| Compound | Space group | Functional | Result |
|---|---|---|---|
| Mn2Na2Te6V | C2/m | r2SCAN+rVV10 | average Bader volume of Na 10.2 Å^3; average Bader volume of Mn 12.6 Å^3; average Bader volume of V 12.2 Å^3; average Bader volume of Te 41.2 Å^3 |
| F6Li2MgMn | R3 | r2SCAN+U | average Bader volume of Li 3.0 Å^3; average Bader volume of Mg 4.5 Å^3; average Bader volume of Mn 9.9 Å^3; average Bader volume of F 14.0 Å^3 |
| MgRh2Zn6 | C2/m | r²SCAN | average Bader volume of Mg 5.2 Å^3; average Bader volume of Rh 19.3 Å^3; average Bader volume of Zn 13.7 Å^3 |
| CoPtSi4 | R-3m | r²SCAN | average Bader volume of Co 13.2 Å^3; average Bader volume of Pt 23.0 Å^3; average Bader volume of Si 12.1 Å^3 |
| RbSe8Ti5 | C2/m | r²SCAN | average Bader volume of Rb 26.6 Å^3; average Bader volume of Ti 10.4 Å^3; average Bader volume of Se 29.1 Å^3 |
| Li2O6TeV | Pnn2 | r²SCAN | average Bader volume of Li 3.0 Å^3; average Bader volume of V 6.9 Å^3; average Bader volume of Te 8.6 Å^3; average Bader volume of O 13.4 Å^3 |
| DyPtSn | P-62m | r²SCAN | average Bader volume of Dy 16.3 Å^3; average Bader volume of Pt 26.2 Å^3; average Bader volume of Sn 21.9 Å^3 |
| Au4Ba3Si4 | C2/m | r²SCAN | average Bader volume of Ba 25.9 Å^3; average Bader volume of Au 27.0 Å^3; average Bader volume of Si 20.7 Å^3 |